Computed values

## Tb2PrNi3 (space group Pnma)
DFT (PBE) results
cell length a: 21.38 Å
b lattice parameter: 4.241 Å
lattice parameter c: 5.506 Å

## monoclinic TaNb₂VO₁₀ (space group Pm, no. 6), -1% strain applied along the [010] axis
DFT (r2SCAN) results
cell length a: 3.954 Å
b lattice parameter: 3.733 Å
lattice parameter c: 12.74 Å
density: 5.103 g/cm³
mean nearest-neighbor separation: 1.820 Å
d_min(V–first shell): 1.601 Å